Simulation summary

Compound & System & Functional & Remark & Base-10 logarithm of the per-site net rate in s⁻¹ at 150 °C, assuming no competing reactions & Base-10 logarithm of the per-site net rate in s⁻¹ at 250 °C, assuming no competing reactions & Base-10 logarithm of the per-site net rate in s⁻¹ at 350 °C, assuming no competing reactions & Base-10 logarithm of the per-site net rate in s⁻¹ at 450 °C, assuming no competing reactions \\
\hline
a-HfO$_2$ substrate with 6.7 OH per nm² after the Ru(PhEt)(Et-chd) precursor has reacted with a surface O-H group to give bound O-Ru(PhEt)(Et-chd·H) & reaction Ru(PhEt)(Et-chd·H)* + H2 → RuH(PhEt)* + Et-chd·H2, lateral cell area 1.19 nm², under 10 Pa of gas & transition-state theory on HSE06-D3(BJ)//r2SCAN+rVV10 & not checked against measurements; a lower path may exist; one patch of a glass that a learned potential made; the precursor's own reaction is doubtful; the saddle may be that of another motion & -7.4 & -5.3 & -3.8 & -2.8 \\